First-principles data

We ran PBEsol on tetragonal MnZr5Sb2(101) in I4/mcm (12.2 Å film) and found that its nearest-neighbor distance averaged over all atoms is 2.692 Å, its slab thickness d between the centres of the outermost atoms is 10.87 Å and its shortest nearest-neighbor distance is 2.208 Å.
We ran PBEsol on rhombohedral CoIr3(11-20) in R-3m (4.0 Å film) and found that its nearest-neighbor distance averaged over all atoms is 2.474 Å, its slab thickness d between the centres of the outermost atoms is 2.532 Å and its shortest nearest-neighbor distance is 2.286 Å.
We ran r2SCAN on orthorhombic Ti2BN(100) in Cmcm (6.2 Å film) and found that its nearest-neighbor distance averaged over all atoms is 1.934 Å, its slab thickness d between the centres of the outermost atoms is 4.948 Å and its shortest nearest-neighbor distance is 1.725 Å.
We ran r2SCAN on hexagonal Au2InSb(11-20) in P-6m2 (8.6 Å film) and found that its nearest-neighbor distance averaged over all atoms is 2.794 Å, its slab thickness d between the centres of the outermost atoms is 6.842 Å and its shortest nearest-neighbor distance is 2.756 Å.
When orthorhombic SnBa3Cl2(100) in Immm (9.5 Å film) is calculated with r2SCAN, the nearest-neighbor distance averaged over all atoms is 3.164 Å, the slab thickness d between the centres of the outermost atoms is 7.497 Å and the shortest nearest-neighbor distance is 3.088 Å.
When tetragonal AuRbC2(110) in P4/mmm (9.5 Å film) is calculated with HSE06, the nearest-neighbor distance averaged over all atoms is 1.923 Å, the slab thickness d between the centres of the outermost atoms is 6.418 Å and the shortest nearest-neighbor distance is 1.235 Å.
When rhombohedral Al2ScYN4(11-20) in R3m (6.2 Å film) is calculated with HSE06, the nearest-neighbor distance averaged over all atoms is 1.966 Å, the slab thickness d between the centres of the outermost atoms is 5.315 Å and the shortest nearest-neighbor distance is 1.839 Å.
When a slab model of the (100) surface of AuTi (about 14 Å thick, with Ag for the outermost Au) is calculated with PBEsol, the nearest-neighbor distance averaged over all atoms is 2.768 Å, the vertical distance between the top and bottom atoms is 11.70 Å and the nearest-neighbour distance from a substitution site to the rest of the slab is 2.816 Å.